{"compound": "Zr3O2", "space_group": "P6122", "method": "r²SCAN", "formation energy from the elements [eV atom⁻¹]": -2.31}